First-principles data

| compound | space group | case | theory | remark | result |
|---|---|---|---|---|---|
| GaAl3P4 | P-43m | Ta on Al's site, an ordered alloy | DFT (r2SCAN) | the spin is unsure | unpaired electrons (charge +2) 0.0; unpaired electrons (charge +1) 1; unpaired electrons (charge 0) 2; local moment on the Ta atom (charge +1, in its PAW sphere) 0.59 μB; local moment on the Ta atom (charge 0, in its PAW sphere) 1.14 μB |
| saddle point for gas-phase formation of Pt(SiCl2CH3)(CH3)(CO)2 from Pt(CH3)2(CO)2 and SiCl2 by insertion | - | singlet PES | ωB97X-D3(BJ) | - | Pt-C distance (breaking bond) 2.34 Å; Pt-C Mayer bond order (breaking bond) 0.50; Pt-Si distance (forming bond) 2.30 Å; Pt-Si Mayer bond order (forming bond) 0.71; Si-C distance (forming bond) 2.40 Å; Si-C Mayer bond order (forming bond) 0.49 |
| fluorinated TiO2(anatase)(001), 4.7 nm⁻² terminal F | - | etch step *TiF + *O + HF(g) + HF(g) → *TiF-F + *O-H + HF(g) (HF splitting its H-F bond over TiF and O, with a second HF as the proton's relay), lateral cell area of 1.28 nm² | rev-vdW-DF2//r2SCAN+rVV10 | not checked against measurements | co-adsorption energy of both molecules before reaction (negative if bound) -1.15 eV; reaction energy (from the separated reactants to the separated products) -0.82 eV; reaction energy (from the separated reactants to the adsorbed products, before desorption) -1.06 eV; desorption energy of the gaseous product 0.24 eV |
| a free-standing (-201) film of 6 cation layers cut from θ (C2/m) Al2O3 | - | indexed on a 11.8 × 2.9 × 5.6 Å cell, 2×1 cell, with 2 H2O taken up on each face per 41 Å² cell | r2SCAN+rVV10 | not checked against measurements; sensitive to the arrangement of H; the k-mesh can miss a band edge | electron affinity (from the bulk band edge, mean of both faces) 2.48 eV |
| tetragonal ditungsten nitride (W2N) | I41/amd | unsupported (001) film with a thickness of 0.39 nm, made, 6 atomic planes, both surfaces ending in W 0.14 Å above the adjacent N plane as cut | PBEsol on rescaled r2SCAN geometries | - | density of states at the Fermi level 0.494 states/(eV atom) |
| reaction (CH3)2NNH2* → N(CH3)2* + NH2* on Rh(111) precovered with 1.9 (EtCp) per nm² | - | simulation cell of 1.57 nm² in the surface plane | rev-vdW-DF2 | - | N-N distance in the transition state (breaking bond) 1.95 Å; magnitude of the transition state's imaginary frequency (rigid slab) 269 cm-1; net Bader charge on the adsorbate in the transition state -0.07 e; zero-point correction to the forward barrier -0.10 eV |
| m-hafnium(IV) oxide | - | pair made of a Lu-on-Hf substitution and a Ta-on-Hf substitution, charge +1, spin 1/2, about C1 symmetry, nucleus: O with 2 Hf at 2.14 to 2.16 Å and 1 Lu at 2.33 Å, with the most spin | PBEsol on HSE06 geometries | - | isotropic ¹⁷O hyperfine coupling a -17.5 MHz; axial ¹⁷O hyperfine coupling b (A∥ = a + 2b) -67.7 MHz; quadrupole coupling eQVzz/h of ¹⁷O -7.53 MHz; net spin on the atom (in its Voronoi cell) 0.463 electrons |
| reaction of aqueous HF with the B(NH2)(OH)–NHB(NH2)2 cluster (BN model) breaking the B–N bond | - | microsolvated by 3 extra waters, 1 mol/L etchant, associative route | PBE0-D3(BJ)/SMD//B3LYP-D4 | this method missed its lab check; in ωB97M-V/SMD it lies below a neighboring minimum, so is no barrier from that side | Gibbs energy of the second transition state relative to the separated reactants (H transfer, 25 °C) 2.1 kJ/mol; Gibbs energy of the third transition state relative to the separated reactants (H transfer, 25 °C) 2.5 kJ/mol |
| gas-phase ligand exchange Rh(acac)(cod) + AlCl3 → Rh(cod)Cl + Al(acac)Cl2 | - | acac: acetylacetonate, cod: 1,5-cyclooctadiene | transition-state theory with Eckart tunneling on ωB97M-V//ωB97X-D3(BJ) | not checked against measurements; a lower saddle may exist; a far lower saddle may exist; overstated, as the saddle lies below the reactants | log10 of the rate constant in cm³ molecule⁻¹ s⁻¹ (100 °C, high-pressure limit) -10.0; log10 of the rate constant in cm³ molecule⁻¹ s⁻¹ (200 °C, high-pressure limit) -11.0; log10 of the rate constant in cm³ molecule⁻¹ s⁻¹ (300 °C, high-pressure limit) -11.8; log10 of the rate constant in cm³ molecule⁻¹ s⁻¹ (400 °C, high-pressure limit) -12.4 |
| hydroxylated rutile SnO2(110) with 4.7 terminal and 4.7 bridging OH groups per nm² | - | reaction O-H* + SnEt4 → O-SnEt3* + C2H6 (first ligand exchange), 1.29 nm² slab cell | RPBE//r2SCAN+rVV10 | not checked against measurements; other bonds change too; sensitive to the slab's thickness | reaction energy (from the separated reactants to the separated products) -0.37 eV; reaction energy (from the separated reactants to the adsorbed products, before desorption) -0.15 eV; desorption energy of the gaseous product -0.22 eV |
| amorphous In-Ga-Zn oxide (In:Ga:Zn = 2:1:3) | - | O atom (bonded to 1 In and 3 Zn; 2.61 Å from the defect) at an O vacancy holding one H (charge -1; as H on metal; the missing O was bonded to 1 In and 2 Zn; nearest metals Zn at 1.2 Å, In at 1.8 Å, Zn at 2.0 Å, Zn at 3.2 Å and Zn at 3.3 Å) | DFT (r2SCAN) | such values missed their lab check; a learned potential made the glass; it may ionize in a larger cell; metals trap two of the electrons, and in HSE06 such forms are almost never as stable as charge +1 | quadrupole coupling C_Q of ¹⁷O -2.75 MHz; field-gradient asymmetry η 0.76 |
| elementary step CN* → C* + N* on CoSi2(110) (Co/Si-terminated) | - | - | rev-vdW-DF2 | not checked against measurements | reaction energy (each species adsorbed separately) 0.33 eV |
| aluminium nitride (AlN) | - | pair made of a Zn-on-Al substitution and interstitial H, charge +1, spin 1/2, about Cs symmetry, nucleus: N with 3 Al at 1.86 to 1.90 Å and 1 Zn at 1.89 Å, 3.35 Å from the atom with the most spin, mean of 2 alike | PBEsol on HSE06 geometries | - | isotropic ¹⁴N hyperfine coupling a 1.65 MHz; axial ¹⁴N hyperfine coupling b (A∥ = a + 2b) 5.10 MHz; quadrupole coupling eQVzz/h of ¹⁴N 1.31 MHz; net spin on the atom (in its Voronoi cell) 0.102 electrons |
| tetragonal polymorph of Hf0.5Zr0.5O2 (P42/nmc) with 9.38% of its cation sites taken by Ga and 9.38% by P | - | zero pressure, one Hf13Zr13Ga3P3O64 SQS | hybrid DFT (HSE06) | the same calculation in r2SCAN+rVV10 missed its lab check; the tetragonal cell is distorted, and is tetragonal only on average | mean static permittivity (at fixed strain) 28.9; lowest principal static permittivity (at fixed strain) 22.9; middle principal static permittivity (at fixed strain) 24.4; highest principal static permittivity (at fixed strain) 39.3 |
| amorphous mixed oxide of indium, gallium and zinc in the atomic proportions 1:3:6 | - | O atom (bonded to 3 In and 1 Zn at 2.12 to 2.41 Å), quenched structure 6, no defects | HSE06 on r2SCAN geometries | such values missed their lab check; a learned potential made the glass; the sign means little, as η is near 1 | quadrupole coupling C_Q of ¹⁷O 4.28 MHz |
| protolytic elimination of CH4 from In(CH3)2Cl + HCl to form In(CH3)Cl2 in the gas phase | - | - | transition-state theory with Eckart tunneling on ωB97M-V//ωB97X-D3(BJ) | this method missed its lab check on rates | log10 of the rate constant in cm³ molecule⁻¹ s⁻¹ (100 °C, high-pressure limit) -18.4; log10 of the rate constant in cm³ molecule⁻¹ s⁻¹ (200 °C, high-pressure limit) -17.3; log10 of the rate constant in cm³ molecule⁻¹ s⁻¹ (300 °C, high-pressure limit) -16.5; log10 of the rate constant in cm³ molecule⁻¹ s⁻¹ (400 °C, high-pressure limit) -15.9 |